Computed values

binary-encounter-Bethe (BEB) theory on Hartree-Fock orbitals with an ωB97M-V threshold gives gaseous Cu(PMe3) (name: (trimethylphosphine)copper) (remark: not checked against measurements; Hartree-Fock's electronic state may differ from DFT's) a maximum total electron ionization cross section σ_max of 15.2 Å² and an electron impact energy at maximum σ_ion of 74 eV.